{"formula": "InGaZnO4", "sg": "P2/m", "case": "W on In's site next to a vacancy of In, Ga and Zn ordered in rows, charge +2, spin 1, on the In site with 6 O at a mean 2.19 Å and the In site with 6 O at a mean 2.19 Å, about C2 symmetry, nucleus: In with 6 O at 2.13 to 2.21 Å, 2.19 Å from the atom with the most spin", "xc": "HSE", "e²Qq/h of ¹¹⁵In [MHz]": 153, "asymmetry of the EFG tensor": 0.05, "atomic spin population (Voronoi partitioning) [electrons]": -0.009, "s-projected spin magnetization within the atom's PAW sphere [electrons]": -0.008, "spin-up minus spin-down p occupation in the atom's PAW sphere [electrons]": -0.012, "d-orbital spin population in the atom's PAW sphere [electrons]": 0.002}
{"formula": "bixbyite In2O3", "sg": "Ia-3", "case": "Li on In's site, charge -1, spin 1/2, on the In site with 6 O at a mean 2.19 Å, about C1 symmetry, nucleus: In with 6 O at 2.11 to 2.20 Å, 2.17 Å from the atom with the most spin", "xc": "PBEsol on HSE06 geometries", "remark": "this charge is never the stable one", "e²Qq/h of ¹¹⁵In [MHz]": -131, "atomic spin population (Voronoi partitioning) [electrons]": -0.007}